With GGA-PBEsol, we obtain for Ca1 Ni1 O3 (space group R-3c) a formation energy of -1.7 eV per atom. Calculations on the (100) surface plane of As1 Ru5 Ta2 (space group Pbam) (13.5 Å thick) with HSE yield a computed band gap of 0.0 eV. Calculations on the point defect V_Se^0 in a sheet of In2 S2 Se1 (35-atom simulation cell, with respect to the elemental phases) with BEEF-vdW (remark: doubtful: it includes the strain energy of another functional's geometry) yield a formation energy of 1.2 eV. With DFT-LDA, we obtain for the (10-10) surface plane of Ba1 Pt3 (space group R-3m) (6.6 Å thick) (remark: doubtful: it includes the strain energy of another functional's geometry) a surface energy of 1.9 J/m². With r²SCAN, we obtain for In3 Te1 (space group P4/mmm) (remark: doubtful) a density of states within about 0.2 eV of the Fermi level of 0.251 states/eV per atom. With r²SCAN, we obtain for the point defect Si_As in As2 Ga4 N1 P1 (space group Amm2) (1 of 8 replaced) a lattice constant a of 3.761 Å, a lattice constant b of 7.511 Å, a lattice constant c of 10.73 Å, a mean distance from the doped site to its 4 nearest neighbours of 2.375 Å and a change in volume per atom of -0.212 %. With GGA-PBEsol, we obtain for Ga1 Zn2 (space group I4/mmm) a density of states within about 0.4 eV of the Fermi level of 0.272 states/eV per atom. Calculations on the point defect Mn_Zn in Cd1 Te2 Zn1 (space group P-4m2) (1 of 8 replaced) with PET-OMat-S (machine-learned potential) yield a substitution energy of 0.6 eV. Calculations on the point defect F_O (site 4 of 12) in Ba1 I4 O12 Pd1 (space group P1) (4.17% F-doped) with GGA-PBEsol yield a net spin moment of the cell of 1 μB. With r2SCAN+rVV10, we obtain for the point defect Si_P (site 1 of 6) in As1 Ga3 In4 P6 (space group R3m) (1 of 18 replaced) a substitution energy of 1.5 eV. With HSE12, we obtain for the point defect V_Tl^0 in C2 O6 Rb1 Tl1 (space group R-3) (40-site supercell) a computed widest gap near the Fermi level of 2.730 eV, a computed gap between filled and empty levels of 0.000 eV, a net spin moment of the cell of 3 μB and a largest spin moment on one atom of 0.204 μB. With mTASK, we obtain for Al2 As2 Ga4 N1 P3 (space group Pm) a hole mass (harmonic mean over directions) of 0.224 m_e. Calculations on the (001) surface plane of lanthanum titanium trioxide (space group C2/m) (11.7 Å thick) with AM05 (remark: doubtful: it includes the strain energy of another functional's geometry) yield a surface energy of 1.6 J/m². Calculations on the (110) surface plane of Pd1 Ta1 Zn2 (space group P4/mmm) (8.1 Å thick) with MS-PBEl yield a density of states within about 0.2 eV of the Fermi level of 0.613 states/eV per atom. Calculations on the point defect In_Al (next to 6 Al, 2 Cu, 4 Ni and 2 Pt) in Al6 Cu3 Ni2 Pt1 (space group I4mm) (8.33% In-doped) with GGA-PBEsol yield a density of states within about 0.4 eV of the Fermi level of 0.252 states/eV per atom. With rVV10, we obtain for Mo2WZrS6Te2 (space group Cm) a volume of 22 Å³ per atom.